crystal  symmetry  case  theory  ionisation energy by HSE06 [eV]  electron affinity by HSE06 at the most stable face [eV]
ZnAlON  Pmc2_1  (010) slab  HSE06, as a correction to r²SCAN+rVV10  6.69  3.22